Calculated properties

Within DFT-r2SCAN, Ce3FeAlS7 in P63 (at 300 K) is found to have a frequency below which heat is carried (50%) of 37 cm-1 and a frequency below which heat is carried (90%) of 120 cm-1.

monoclinic Cs2CO3 in P21/c was studied in DFT-r2SCAN, where its electronic permittivity equals 2.53, its ionic permittivity equals 6.13, its refractive index equals 1.59, its birefringence equals 0.071, its reflectance below the gap equals 0.052 and its electronic polarisability equals 10.3 Å³ per formula unit.